We ran DFT (LDA) on MnW3Co2Ni2 (Fmm2) and found that its average bond length from W to its 12 closest atoms is 2.579 Å.
When TiWMo₂Al₁₂ (#2) is calculated with DFT (PBE), the average bond length from W to its 12 closest atoms is 2.803 Å.